DFT results

r2SCAN+rVV10 run on TlSmSe2 [R-3m] finished: density-of-states mass of conduction electrons = 2.7 m_e, electron effective density of states (Nc) at 300 K = 1.1e+20 cm⁻³, energy offset of the second conduction band from the first = 0.37 eV, m_h = 0.28 m_e, hole density-of-states effective mass = 0.29 m_e, effective density of states in the valence band at 300 K = 4e+18 cm⁻³
r2SCAN run on thallium hexafluorogermanate [P-3m1] finished: density-of-states mass of conduction electrons = 0.88 m_e, electron effective density of states (Nc) at 300 K = 2.1e+19 cm⁻³, energy offset of the second conduction band from the first = 1.68 eV, m_h = 2.2 m_e, hole density-of-states effective mass = 13 m_e, effective density of states in the valence band at 300 K = 1.2e+21 cm⁻³
r2SCAN run on γ-lead tetragermanate finished: density-of-states mass of conduction electrons = 4.7 m_e, electron effective density of states (Nc) at 300 K = 2.6e+20 cm⁻³, energy offset of the second conduction band from the first = 1.16 eV, m_h = 4.6 m_e, hole density-of-states effective mass = 8.3 m_e, effective density of states in the valence band at 300 K = 6e+20 cm⁻³
r2SCAN run on Pb2Pm2O7 [Fd-3m] finished: density-of-states mass of conduction electrons = 0.32 m_e, electron effective density of states (Nc) at 300 K = 4.6e+18 cm⁻³, energy offset of the second conduction band from the first = 2.19 eV, m_h = 2.3 m_e, hole density-of-states effective mass = 5.3 m_e, effective density of states in the valence band at 300 K = 3.1e+20 cm⁻³
r2SCAN+rVV10 run on Rb2Mg2SeS2 [C2/m] finished: density-of-states mass of conduction electrons = 0.32 m_e, electron effective density of states (Nc) at 300 K = 4.6e+18 cm⁻³, energy offset of the second conduction band from the first = 1.65 eV, m_h = 1.4 m_e, hole density-of-states effective mass = 3.8 m_e, effective density of states in the valence band at 300 K = 1.9e+20 cm⁻³
r2SCAN+U+rVV10 run on Cs2VCl3F [Immm] finished: density-of-states mass of conduction electrons = 6.9 m_e, electron effective density of states (Nc) at 300 K = 4.6e+20 cm⁻³, ΔE to next CB (same spin) = 0.56 eV, hole density-of-states effective mass = 29 m_e, effective density of states in the valence band at 300 K = 3.9e+21 cm⁻³, energy separation to the next valence band of the same spin = 0.03 eV
r2SCAN run on KTl3Zn2F8 [P-3m1] finished: density-of-states mass of conduction electrons = 1.4 m_e, electron effective density of states (Nc) at 300 K = 4e+19 cm⁻³, energy offset of the second conduction band from the first = 0.85 eV, m_h = 17 m_e, hole density-of-states effective mass = 18 m_e, effective density of states in the valence band at 300 K = 1.9e+21 cm⁻³
r2SCAN+U run on Ca5MnO6 [C2/m] finished: density-of-states mass of conduction electrons = 1.5 m_e, electron effective density of states (Nc) at 300 K = 4.5e+19 cm⁻³, ΔE to next CB (same spin) = 0.16 eV, m_h = 11 m_e, hole density-of-states effective mass = 14 m_e, effective density of states in the valence band at 300 K = 1.3e+21 cm⁻³
r2SCAN run on ordered Cs0.25Na0.75PaO3 [Im-3] finished: density-of-states mass of conduction electrons = 4.8 m_e, electron effective density of states (Nc) at 300 K = 2.6e+20 cm⁻³, energy offset of the second conduction band from the first = 0.09 eV, m_h = 1.6 m_e, hole density-of-states effective mass = 3.7 m_e, effective density of states in the valence band at 300 K = 1.8e+20 cm⁻³
r2SCAN+rVV10 run on KInGa2Cl8 [P-3m1] finished: density-of-states mass of conduction electrons = 0.84 m_e, electron effective density of states (Nc) at 300 K = 1.9e+19 cm⁻³, energy offset of the second conduction band from the first = 0.15 eV, m_h = 5.5 m_e, hole density-of-states effective mass = 7.3 m_e, effective density of states in the valence band at 300 K = 5e+20 cm⁻³
r2SCAN+rVV10 run on CdInPuBr6 [P-31c] finished: density-of-states mass of conduction electrons = 12 m_e, electron effective density of states (Nc) at 300 K = 1e+21 cm⁻³, ΔE to next CB (same spin) = 0.00 eV, energy separation to the opposite-spin conduction band minimum = 1.35 eV, hole density-of-states effective mass = 16 m_e, effective density of states in the valence band at 300 K = 1.6e+21 cm⁻³
r2SCAN+rVV10 run on C7H3Br2N [C2/m] finished: density-of-states mass of conduction electrons = 6.1 m_e, electron effective density of states (Nc) at 300 K = 3.8e+20 cm⁻³, energy offset of the second conduction band from the first = 0.02 eV, m_h = 6.7 m_e, hole density-of-states effective mass = 7.7 m_e, effective density of states in the valence band at 300 K = 5.3e+20 cm⁻³
r2SCAN run on Ac2MgZrO6 [P21/c] finished: density-of-states mass of conduction electrons = 3.1 m_e, electron effective density of states (Nc) at 300 K = 1.4e+20 cm⁻³, energy offset of the second conduction band from the first = 0.06 eV, m_h = 3.7 m_e, hole density-of-states effective mass = 7.5 m_e, effective density of states in the valence band at 300 K = 5.2e+20 cm⁻³
r2SCAN+rVV10 run on Tl2YNpCl8 [P2/m] finished: density-of-states mass of conduction electrons = 7.9 m_e, electron effective density of states (Nc) at 300 K = 5.6e+20 cm⁻³, ΔE to next CB (same spin) = 0.05 eV, energy separation to the opposite-spin conduction band minimum = 0.46 eV, m_h = 42 m_e, hole density-of-states effective mass = 10 m_e
r2SCAN+rVV10 run on Sr2CaPbS4 [P2/m] finished: density-of-states mass of conduction electrons = 0.64 m_e, electron effective density of states (Nc) at 300 K = 1.3e+19 cm⁻³, energy offset of the second conduction band from the first = 0.02 eV, m_h = 0.76 m_e, hole density-of-states effective mass = 0.82 m_e, effective density of states in the valence band at 300 K = 1.9e+19 cm⁻³
r2SCAN+U+rVV10 run on CsW3Br3Cl4 [P-31c] finished: density-of-states mass of conduction electrons = 4.9 m_e, electron effective density of states (Nc) at 300 K = 2.7e+20 cm⁻³, energy offset of the second conduction band from the first = 0.00 eV, m_h = 9.5 m_e, hole density-of-states effective mass = 8.6 m_e, effective density of states in the valence band at 300 K = 6.3e+20 cm⁻³
r2SCAN run on CaCuF4 [Cmc21] finished: density-of-states mass of conduction electrons = 17 m_e, electron effective density of states (Nc) at 300 K = 1.8e+21 cm⁻³, ΔE to next CB (same spin) = 0.00 eV, m_h = 38 m_e, hole density-of-states effective mass = 18 m_e, effective density of states in the valence band at 300 K = 1.8e+21 cm⁻³
r2SCAN+rVV10 run on sodium octahydrotriborate [Pmn21] finished: density-of-states mass of conduction electrons = 3.1 m_e, electron effective density of states (Nc) at 300 K = 1.4e+20 cm⁻³, energy offset of the second conduction band from the first = 0.48 eV, m_h = 2.5 m_e, hole density-of-states effective mass = 4.8 m_e, effective density of states in the valence band at 300 K = 2.6e+20 cm⁻³
r2SCAN run on Ca2(Se2O5)(SeO3) [P-1] finished: density-of-states mass of conduction electrons = 4.6 m_e, electron effective density of states (Nc) at 300 K = 2.5e+20 cm⁻³, energy offset of the second conduction band from the first = 0.50 eV, m_h = 7.0 m_e, hole density-of-states effective mass = 9.5 m_e, effective density of states in the valence band at 300 K = 7.4e+20 cm⁻³
r2SCAN run on K2Ti(O2)F4·H2O [P21/c] finished: density-of-states mass of conduction electrons = 28 m_e, electron effective density of states (Nc) at 300 K = 3.8e+21 cm⁻³, energy offset of the second conduction band from the first = 0.00 eV, m_h = 11 m_e, hole density-of-states effective mass = 11 m_e, effective density of states in the valence band at 300 K = 9.6e+20 cm⁻³
r2SCAN run on ScGaO3 [P63cm] finished: density-of-states mass of conduction electrons = 0.45 m_e, electron effective density of states (Nc) at 300 K = 7.6e+18 cm⁻³, energy offset of the second conduction band from the first = 0.87 eV, m_h = 2.8 m_e, hole density-of-states effective mass = 8.8 m_e, effective density of states in the valence band at 300 K = 6.6e+20 cm⁻³
r2SCAN+rVV10 run on Sr4PS2Cl [I4/mmm] finished: density-of-states mass of conduction electrons = 0.70 m_e, electron effective density of states (Nc) at 300 K = 1.5e+19 cm⁻³, energy offset of the second conduction band from the first = 0.00 eV, m_h = 0.65 m_e, hole density-of-states effective mass = 1.1 m_e, effective density of states in the valence band at 300 K = 2.9e+19 cm⁻³
r2SCAN+rVV10 run on ordered InTe0.5S2.5 [P1] finished: density-of-states mass of conduction electrons = 1.6 m_e, electron effective density of states (Nc) at 300 K = 4.9e+19 cm⁻³, energy offset of the second conduction band from the first = 0.33 eV, m_h = 2.9 m_e, hole density-of-states effective mass = 7.2 m_e, effective density of states in the valence band at 300 K = 4.8e+20 cm⁻³
r2SCAN+rVV10 run on C13H14BrNO [P21] finished: density-of-states mass of conduction electrons = 6.1 m_e, electron effective density of states (Nc) at 300 K = 3.8e+20 cm⁻³, energy offset of the second conduction band from the first = 0.00 eV, m_h = 2.9 m_e, hole density-of-states effective mass = 4.7 m_e, effective density of states in the valence band at 300 K = 2.6e+20 cm⁻³
r2SCAN+rVV10 run on ordered Mg0.25Zn0.75Te [I-42m] finished: density-of-states mass of conduction electrons = 0.15 m_e, electron effective density of states (Nc) at 300 K = 1.4e+18 cm⁻³, energy offset of the second conduction band from the first = 0.63 eV, m_h = 0.59 m_e, hole density-of-states effective mass = 1.8 m_e, effective density of states in the valence band at 300 K = 6.1e+19 cm⁻³
r2SCAN+rVV10 run on C16H9N3O2 [Cc] finished: density-of-states mass of conduction electrons = 4.1 m_e, electron effective density of states (Nc) at 300 K = 2.1e+20 cm⁻³, energy offset of the second conduction band from the first = 0.23 eV, m_h = 18 m_e, hole density-of-states effective mass = 12 m_e, effective density of states in the valence band at 300 K = 9.9e+20 cm⁻³
r2SCAN+rVV10 run on RbMgInAs2 [C2/m] finished: density-of-states mass of conduction electrons = 0.17 m_e, electron effective density of states (Nc) at 300 K = 1.8e+18 cm⁻³, energy offset of the second conduction band from the first = 1.11 eV, m_h = 0.89 m_e, hole density-of-states effective mass = 2.9 m_e, effective density of states in the valence band at 300 K = 1.2e+20 cm⁻³
r2SCAN run on CsScO2 [I-42d] finished: density-of-states mass of conduction electrons = 0.41 m_e, electron effective density of states (Nc) at 300 K = 6.5e+18 cm⁻³, energy offset of the second conduction band from the first = 0.68 eV, m_h = 2.2 m_e, hole density-of-states effective mass = 3.3 m_e, effective density of states in the valence band at 300 K = 1.5e+20 cm⁻³
r2SCAN run on Rb3Pm2DyO6 [C2/m] finished: density-of-states mass of conduction electrons = 1.3 m_e, electron effective density of states (Nc) at 300 K = 3.7e+19 cm⁻³, energy offset of the second conduction band from the first = 0.85 eV, m_h = 2.8 m_e, hole density-of-states effective mass = 8.4 m_e, effective density of states in the valence band at 300 K = 6.1e+20 cm⁻³
r2SCAN+rVV10 run on K2SrCeTe4 [P2/m] finished: density-of-states mass of conduction electrons = 27 m_e, electron effective density of states (Nc) at 300 K = 3.6e+21 cm⁻³, energy offset of the second conduction band from the first = 0.00 eV, m_h = 1.1 m_e, hole density-of-states effective mass = 1.8 m_e, effective density of states in the valence band at 300 K = 5.8e+19 cm⁻³
r2SCAN+rVV10 run on RbAcSiS4 [P21/m] finished: density-of-states mass of conduction electrons = 1.7 m_e, electron effective density of states (Nc) at 300 K = 5.5e+19 cm⁻³, energy offset of the second conduction band from the first = 0.54 eV, m_h = 0.95 m_e, hole density-of-states effective mass = 5.1 m_e, effective density of states in the valence band at 300 K = 2.9e+20 cm⁻³
r2SCAN run on ordered RbMg0.5Cd0.5F3 [Fm-3m] finished: density-of-states mass of conduction electrons = 0.54 m_e, electron effective density of states (Nc) at 300 K = 1e+19 cm⁻³, energy offset of the second conduction band from the first = 3.80 eV, m_h = 19 m_e, hole density-of-states effective mass = 42 m_e, effective density of states in the valence band at 300 K = 6.7e+21 cm⁻³